Simulation summary

According to DFT-PBEsol, B1 tantalum(IV) carbide (7.5 GPa) has a calculated VBM–CBM gap of 0.0 eV.
At the GW (G0W0 from PBE) level, AlN [F-43m] (+2% uniaxial strain along [001], other dimensions held) shows a calculated VBM–CBM gap of 4.5 eV. When unstrained AlN (zincblende, F-43m) is measured, the band gap is 5.34 eV.